At the HSE06 level, ScGa2PO7 (#8) shows a calculated smallest direct gap of 6.133 eV.